We ran r2SCAN on AgPSi (R3m) and found that its F_vib including zero-point energy at 50 K is 45 meV per atom, its F_vib including zero-point energy at 100 K is 40 meV per atom, its F_vib including zero-point energy at 200 K is 21 meV per atom, its F_vib including zero-point energy at 298 K is -8 meV per atom, its F_vib including zero-point energy at 600 K is -133 meV per atom and its F_vib including zero-point energy at 1000 K is -358 meV per atom. When AsCdPSn (I2_12_12_1) is calculated with r2SCAN+rVV10, the F_vib including zero-point energy at 50 K is 31 meV per atom, the F_vib including zero-point energy at 100 K is 26 meV per atom, the F_vib including zero-point energy at 200 K is 4 meV per atom, the F_vib including zero-point energy at 298 K is -29 meV per atom, the F_vib including zero-point energy at 600 K is -171 meV per atom and the F_vib including zero-point energy at 1000 K is -418 meV per atom. When MnNaP (P4/nmm) is calculated with r2SCAN, the F_vib including zero-point energy at 50 K is 36 meV per atom, the F_vib including zero-point energy at 100 K is 33 meV per atom, the F_vib including zero-point energy at 200 K is 18 meV per atom, the F_vib including zero-point energy at 298 K is -7 meV per atom, the F_vib including zero-point energy at 600 K is -128 meV per atom and the F_vib including zero-point energy at 1000 K is -348 meV per atom. When NiO6RhSr2 (I4/m) is calculated with r2SCAN+U, the F_vib including zero-point energy at 50 K is 57 meV per atom, the F_vib including zero-point energy at 100 K is 55 meV per atom, the F_vib including zero-point energy at 200 K is 44 meV per atom, the F_vib including zero-point energy at 298 K is 24 meV per atom, the F_vib including zero-point energy at 600 K is -73 meV per atom and the F_vib including zero-point energy at 1000 K is -259 meV per atom. We ran r2SCAN on ZnAs2 (P21/c) and found that its F_vib including zero-point energy at 50 K is 31 meV per atom, its F_vib including zero-point energy at 100 K is 27 meV per atom, its F_vib including zero-point energy at 200 K is 8 meV per atom, its F_vib including zero-point energy at 298 K is -22 meV per atom, its F_vib including zero-point energy at 600 K is -157 meV per atom and its F_vib including zero-point energy at 1000 K is -394 meV per atom. We ran r2SCAN on BaMn2P2 (I4/mmm) and found that its F_vib including zero-point energy at 50 K is 34 meV per atom, its F_vib including zero-point energy at 100 K is 31 meV per atom, its F_vib including zero-point energy at 200 K is 13 meV per atom, its F_vib including zero-point energy at 298 K is -16 meV per atom, its F_vib including zero-point energy at 600 K is -145 meV per atom and its F_vib including zero-point energy at 1000 K is -375 meV per atom. We ran r2SCAN on CoPt7 (Fm-3m) and found that its F_vib including zero-point energy at 50 K is 23 meV per atom, its F_vib including zero-point energy at 100 K is 17 meV per atom, its F_vib including zero-point energy at 200 K is -7 meV per atom, its F_vib including zero-point energy at 298 K is -42 meV per atom, its F_vib including zero-point energy at 600 K is -196 meV per atom and its F_vib including zero-point energy at 1000 K is -459 meV per atom. We ran r2SCAN+rVV10 on CdI2-type germanium diiodide (P-3m1) and found that its F_vib including zero-point energy at 50 K is 13 meV per atom, its F_vib including zero-point energy at 100 K is 3 meV per atom, its F_vib including zero-point energy at 200 K is -32 meV per atom, its F_vib including zero-point energy at 298 K is -79 meV per atom, its F_vib including zero-point energy at 600 K is -269 meV per atom and its F_vib including zero-point energy at 1000 K is -581 meV per atom. We ran r2SCAN+U on majindeite (Mg2Mo3O8) and found that its F_vib including zero-point energy at 50 K is 77 meV per atom, its F_vib including zero-point energy at 100 K is 77 meV per atom, its F_vib including zero-point energy at 200 K is 71 meV per atom, its F_vib including zero-point energy at 298 K is 60 meV per atom, its F_vib including zero-point energy at 600 K is -10 meV per atom and its F_vib including zero-point energy at 1000 K is -157 meV per atom. We ran r2SCAN on Rb3P6N11 (P4132) and found that its F_vib including zero-point energy at 50 K is 102 meV per atom, its F_vib including zero-point energy at 100 K is 100 meV per atom, its F_vib including zero-point energy at 200 K is 91 meV per atom, its F_vib including zero-point energy at 298 K is 78 meV per atom, its F_vib including zero-point energy at 600 K is 7 meV per atom and its F_vib including zero-point energy at 1000 K is -137 meV per atom. We ran r2SCAN+rVV10 on AlSe3Y (Pm) and found that its F_vib including zero-point energy at 50 K is 32 meV per atom, its F_vib including zero-point energy at 100 K is 27 meV per atom, its F_vib including zero-point energy at 200 K is 7 meV per atom, its F_vib including zero-point energy at 298 K is -24 meV per atom, its F_vib including zero-point energy at 600 K is -162 meV per atom and its F_vib including zero-point energy at 1000 K is -404 meV per atom. We ran r2SCAN on Ca2OsH6 (Fm-3m) and found that its F_vib including zero-point energy at 50 K is 147 meV per atom, its F_vib including zero-point energy at 100 K is 146 meV per atom, its F_vib including zero-point energy at 200 K is 140 meV per atom, its F_vib including zero-point energy at 298 K is 129 meV per atom, its F_vib including zero-point energy at 600 K is 72 meV per atom and its F_vib including zero-point energy at 1000 K is -48 meV per atom. When barium zincate (Pnma) is calculated with r2SCAN, the F_vib including zero-point energy at 50 K is 45 meV per atom, the F_vib including zero-point energy at 100 K is 42 meV per atom, the F_vib including zero-point energy at 200 K is 26 meV per atom, the F_vib including zero-point energy at 298 K is 2 meV per atom, the F_vib including zero-point energy at 600 K is -114 meV per atom and the F_vib including zero-point energy at 1000 K is -325 meV per atom. When Nb2S3Te (Pm) is calculated with r2SCAN+rVV10, the F_vib including zero-point energy at 50 K is 40 meV per atom, the F_vib including zero-point energy at 100 K is 37 meV per atom, the F_vib including zero-point energy at 200 K is 23 meV per atom, the F_vib including zero-point energy at 298 K is -2 meV per atom, the F_vib including zero-point energy at 600 K is -119 meV per atom and the F_vib including zero-point energy at 1000 K is -333 meV per atom. We ran r2SCAN on base-centered orthorhombic (BCO) nitinol and found that its F_vib including zero-point energy at 50 K is 36 meV per atom, its F_vib including zero-point energy at 100 K is 34 meV per atom, its F_vib including zero-point energy at 200 K is 19 meV per atom, its F_vib including zero-point energy at 298 K is -6 meV per atom, its F_vib including zero-point energy at 600 K is -125 meV per atom and its F_vib including zero-point energy at 1000 K is -342 meV per atom. When β-lithium orthotantalate (C2/c) is calculated with r2SCAN, the F_vib including zero-point energy at 50 K is 70 meV per atom, the F_vib including zero-point energy at 100 K is 69 meV per atom, the F_vib including zero-point energy at 200 K is 62 meV per atom, the F_vib including zero-point energy at 298 K is 48 meV per atom, the F_vib including zero-point energy at 600 K is -29 meV per atom and the F_vib including zero-point energy at 1000 K is -188 meV per atom. We ran r2SCAN on C14 Laves phase Fe2Ta and found that its F_vib including zero-point energy at 50 K is 36 meV per atom, its F_vib including zero-point energy at 100 K is 33 meV per atom, its F_vib including zero-point energy at 200 K is 17 meV per atom, its F_vib including zero-point energy at 298 K is -9 meV per atom, its F_vib including zero-point energy at 600 K is -131 meV per atom and its F_vib including zero-point energy at 1000 K is -353 meV per atom. When BaLu2O4 (Cmcm) is calculated with r2SCAN, the F_vib including zero-point energy at 50 K is 50 meV per atom, the F_vib including zero-point energy at 100 K is 47 meV per atom, the F_vib including zero-point energy at 200 K is 34 meV per atom, the F_vib including zero-point energy at 298 K is 12 meV per atom, the F_vib including zero-point energy at 600 K is -95 meV per atom and the F_vib including zero-point energy at 1000 K is -293 meV per atom. When N2SrTi (P4/nmm) is calculated with r2SCAN, the F_vib including zero-point energy at 50 K is 65 meV per atom, the F_vib including zero-point energy at 100 K is 63 meV per atom, the F_vib including zero-point energy at 200 K is 53 meV per atom, the F_vib including zero-point energy at 298 K is 36 meV per atom, the F_vib including zero-point energy at 600 K is -53 meV per atom and the F_vib including zero-point energy at 1000 K is -227 meV per atom. We ran r2SCAN on F6GePd (P-31c) and found that its F_vib including zero-point energy at 50 K is 58 meV per atom, its F_vib including zero-point energy at 100 K is 56 meV per atom, its F_vib including zero-point energy at 200 K is 45 meV per atom, its F_vib including zero-point energy at 298 K is 26 meV per atom, its F_vib including zero-point energy at 600 K is -70 meV per atom and its F_vib including zero-point energy at 1000 K is -253 meV per atom. When Cu2NiO4 (C2/c) is calculated with r2SCAN+U, the F_vib including zero-point energy at 50 K is 70 meV per atom, the F_vib including zero-point energy at 100 K is 68 meV per atom, the F_vib including zero-point energy at 200 K is 61 meV per atom, the F_vib including zero-point energy at 298 K is 46 meV per atom, the F_vib including zero-point energy at 600 K is -35 meV per atom and the F_vib including zero-point energy at 1000 K is -197 meV per atom. We ran r2SCAN+rVV10 on NSnSr3 (Pm-3m) and found that its F_vib including zero-point energy at 50 K is 25 meV per atom, its F_vib including zero-point energy at 100 K is 19 meV per atom, its F_vib including zero-point energy at 200 K is -7 meV per atom, its F_vib including zero-point energy at 298 K is -43 meV per atom, its F_vib including zero-point energy at 600 K is -198 meV per atom and its F_vib including zero-point energy at 1000 K is -463 meV per atom. We ran r2SCAN on FLiN8Si4Sr4 (P4nc) and found that its F_vib including zero-point energy at 50 K is 81 meV per atom, its F_vib including zero-point energy at 100 K is 80 meV per atom, its F_vib including zero-point energy at 200 K is 72 meV per atom, its F_vib including zero-point energy at 298 K is 57 meV per atom, its F_vib including zero-point energy at 600 K is -21 meV per atom and its F_vib including zero-point energy at 1000 K is -178 meV per atom. When NdZnAsO (P4/nmm) is calculated with r2SCAN, the F_vib including zero-point energy at 50 K is 38 meV per atom, the F_vib including zero-point energy at 100 K is 34 meV per atom, the F_vib including zero-point energy at 200 K is 16 meV per atom, the F_vib including zero-point energy at 298 K is -12 meV per atom, the F_vib including zero-point energy at 600 K is -140 meV per atom and the F_vib including zero-point energy at 1000 K is -367 meV per atom.